Simulation summary

rhombohedral IGZO (InGaZnO4) (space group R3m), neutral Zn_{i} center, relative to the pure elements, supercell of 28 atoms by DFT-r2SCAN -> defect formation energy 4.11 eV
NaIrS2 (space group P-3m1), neutral Li interstitial, 36-atom cell, from the pure elements by optPBE-vdW -> defect formation energy 0.61 eV
triclinic I10 La6 Os1 (space group P-1), neutral V_{La} center (site 2 of 3), relative to the pure elements, supercell of 34 atoms by DFT-r2SCAN -> defect formation energy 2.39 eV
tetragonal Ge2 Mg1 Ru2 (space group P4/mbm), neutral Mg_{Ru} center, relative to the pure elements, supercell of 30 atoms by optB88-vdW (remark: doubtful: it includes the strain energy of another functional's geometry) -> defect formation energy 1.17 eV